Calculated properties

Q: What does HSE06-D3(BJ)//r²SCAN+rVV10 give for the reaction O-SiH(NMe2)2* + H2O → O-SiH(NMe2)(OH)* + HNMe2 (co-reactant's ligand exchange; following O-H* + SiH(NMe2)3 → O-SiH(NMe2)2* + HNMe2; the grafted Si is bonded to one O of the surface) on monoclinic HfO2(-111) hydroxylated to 2.3 terminal OH/nm² and 2.3 bridging OH/nm² (1.31 nm² supercell) (remark: r2SCAN+rVV10 missed its lab check on barriers; a higher saddle may lie on the way; the barrier may be largely the molecule's release from another site; the by-product is still bonded)?
A: The reverse energy barrier from the product state before desorption is 0.57 eV.

Q: What does ωB97M-V//r²SCAN+rVV10 give for the etch step *GaCl + Cl2(g) → *GaCl-Cl + Cl (on 1 N), where Cl is shared with Ga (Cl2 splitting its Cl-Cl bond; once the site has reacted with 1 Cl2) on clean (10-10) surface of GaN (0.99 nm² surface cell) (remark: not checked against measurements; a barrierless path may exist; a higher saddle may lie on the way; a lower path may exist; other bonds change too; the product is barely a minimum; the product isn't quite the equation's; the saddle covers only a later part of the step; the saddle covers only part of the step)?
A: The E_b,rev is 0.04 eV.

Task: estimate the rev-vdW-DF2//r²SCAN+rVV10 result for the reaction O-SiH2(NHtBu)* + iPrOH → O-SiH2(OiPr)* + tBuNH2 (co-reactant's ligand exchange; following O-H* + SiH2(NHtBu)2 → O-SiH2(NHtBu)* + tBuNH2; the grafted Si is bonded to one O of the surface) on α-cristobalite SiO2(101) with a single-silanol surface concentration of 4.9 × 10¹⁴ cm⁻² (1.63 nm² supercell) (remark: r2SCAN+rVV10 missed its lab check on barriers; a higher saddle may lie on the way; the by-product is still bonded).
Answer: reverse energy barrier from the product state before desorption 0.11 eV

Q: What does HSE06-D3(BJ)//r²SCAN+rVV10 give for the etch step COF2(g) → COF (on 1 Mg and 1 O) + F (on 2 Mg), with the surface's Mg-O parted (COF2 breaking its C-F bond) on bare MgO(100) slab (1.41 nm² surface cell) (remark: not checked against measurements; a lower path may exist; the path starts from an adduct; the product is barely a minimum; the saddle covers only a later part of the step; the saddle covers only part of the step; the saddle may be that of another motion)?
A: The E_a (reverse) is 0.01 eV.

Q: What does r²SCAN+rVV10 give for the reaction CH2* → CH* + H* (decomposition of an adsorbed fragment; the group's H moves to a surface Ge atom that is bonded to its site) bridging neighbouring atoms of two dimers in one row (Ge and Ge) on otherwise clean Ge(001)-(2×1) surface (2.56 nm² surface cell) (remark: this method missed its lab check on barriers; other bonds change too; the surface rearranged as it relaxed)?
A: The energy barrier of the reverse step is 2.09 eV.

Q: What does RPBE give for a Si dangling bond (backed by three Si, a centre of the Pb family) near the interface of SiO2/Si(110) interface (0.9 Å into the Si from interface 1, total charge 0, reaction: Si• + NH3 → Si-NH2 + H) (remark: one path at one site in one model; the bonds that change differ from those named; the released atom ends up bonded, not free; the products have a lower arrangement; not checked against measurements)?
A: The E_TS − E_FS is 0.15 eV.

Task: estimate the r2SCAN result for an ordinary Ge-Ge bond near the interface between GeO2 and Ge(001) (model 2) (0.0 Å into the Ge from interface 1, total charge 0, reaction: Ge-Ge + HF → Ge-F + H-Ge) (remark: one path at one site in one model; may include a change elsewhere in the stack; the products have a lower arrangement; not checked against measurements).
Answer: E_TS − E_FS 1.15 eV and ΔE = E_final − E_initial 0.68 eV

Q: What does rev-vdW-DF2//r²SCAN+rVV10 give for the etch step (*N)2(*NH)SiF + H2O(g) → (*N)2SiF(OH)···*NH2 (H2O adding across the Si-N back bond (to *NH)) on a-Si3N4 (NH2 areal density = 4.3 nm⁻², NH areal density = 4.3 nm⁻²) (reactive Si (initial bond lengths to F, N, N, N of 1.61, 1.70, 1.78, 1.82 Å), 1.16 nm² supercell) (remark: r2SCAN+rVV10 missed its lab check on barriers; its edge-sharing tetrahedra may be unusually reactive; one patch of a glass that a learned potential made; one site of one small amorphous model; other bonds change too; the surface is metastable, as it has a lower form)?
A: The E_a (reverse) is 3.85 eV.

Task: estimate the RPBE//r²SCAN+rVV10 result for the reaction SbCl3(g) → SbCl2* + Cl* (dissociative adsorption; SbCl2 goes to the Si rest atom and Cl to the Si adatom) at an adatom and the nearest rest atom (bare Si and bare Si) on clean Si(111)-2×2 with adatoms (1.54 nm² cell) (remark: r2SCAN+rVV10 missed its lab check on barriers; other bonds change too).
Answer: energy barrier of the reverse step 1.07 eV

Task: estimate the HSE06 result for a C dangling bond (backed by three Si) near the interface of SiO2 on the polar faces of 4H-SiC (0.8 Å into the 4H-SiC from interface 2, the C face, (000-1), of 4H-SiC against SiO2, total charge +1, reaction: among the atoms of C-H + H on an anion, a step that breaks O-H and forms C-H) (remark: one path at one site in one model; a more direct path may be much lower; this method missed its lab check).
Answer: E_TS − E_FS 0.48 eV

Q: What does HSE06 give for a Si DB (SiO2≡Si•) near the SiO2/strained Si0.75Ge0.25(110) interface (Si0.75Ge0.25 lattice-matched to Si) (1.4 Å into the amorphous SiO2 from interface 1, total charge 0, reaction: Si• + H2S → Si-SH + H) (remark: one path at one site in one model; the bonds that change differ from those named; the released atom ends up bonded, not free; an end point may not be fully relaxed; more than one step, with one saddle converged; not checked against measurements)?
A: The E_TS − E_FS is 1.53 eV.

Q: What does r2SCAN give for a regular As-As bond near the interface of Al2O3 on As-terminated In0.5Ga0.5As(001) (1.2 Å into the In0.5Ga0.5As from interface 1, the upper As-terminated (001) face of In0.5Ga0.5As against Al2O3, total charge 0, reaction: among the atoms of As-As + NH3, a step that breaks As-Al, O-Al and N-H and forms As-H) (remark: one path at one site in one model; a more direct path may be much lower; the products have a lower arrangement; not checked against measurements)?
A: The E_TS − E_FS is 1.01 eV.

Q: What does r²SCAN+rVV10 give for regular Al–O bond, near-interface, SiO2 on Al0.25Ga0.75N polar faces (0.1 Å into the amorphous SiO2 from interface 1, the metal face, (0001), of Al0.25Ga0.75N against SiO2, total charge 0, reaction: Al-O + H2 → Al-H + H-O) (remark: one path at one site in one model; not checked against measurements)?
A: The E_TS − E_FS is 0.05 eV.

Task: estimate the RPBE//r²SCAN+rVV10 result for the etch step (*Si)GeF3 + HF(g) → *SiH + GeF4(g) (HF breaking the last Ge-Si back bond; once the site has reacted with 2 F2) on F-terminated Si0.5Ge0.5(100)-(2×1) with one F per dimer atom (at the Ge that starts bonded to F at 1.70, F at 1.76, F at 1.76, F at 2.27 and Si at 2.37 Å, whose 2.37 Å bond breaks, 1.22 nm² cell) (remark: r2SCAN+rVV10 missed its lab check on barriers; may include the relief of strain in an etched pit; one random arrangement of the alloy; other bonds change too).
Answer: backward activation energy E_a,b (adsorbed products as reference) 2.50 eV

Task: estimate the RPBE//r²SCAN+rVV10 result for the reaction WF6 → WF5* + F* (dissociative adsorption) on pristine Ru(0001) surface (1.01 nm² surface cell) (remark: r2SCAN+rVV10 missed its lab check on barriers; a higher saddle may lie on the way; the saddle covers only a later part of the step; the saddle covers only part of the step).
Answer: energy barrier of the reverse step 0.26 eV

Task: estimate the r²SCAN+rVV10 result for the etch step *Ti + *OH + HCl(g) → *Ti-Cl + H2O(g) (HCl turning OH into H2O; once the site has reacted with 1 HCl) on bare anatase TiO2(001) (1.28 nm² cell) (remark: not checked against measurements; a higher saddle may lie on the way; a lower path may exist; a spin crossing wasn't calculated; other bonds change too; the path doesn't form the gaseous product; the saddle covers only a later part of the step; the saddle covers only part of the step; the surface is metastable, as it has a lower form).
Answer: transition-state energy relative to the adsorbed products 1.89 eV

Task: estimate the r2SCAN result for a Si dangling bond (backed by three Si, a model of the Pb1 centre) near the interface of Si4O5N2/Si(001) interface (1.0 Å into the Si from interface 2, total charge +1, reaction: Si-H → H in one of that atom's back bonds) (remark: one path at one site in one model; the bonds that change differ from those named; the same calculation in HSE06 missed its lab check).
Answer: E_TS − E_FS 0.40 eV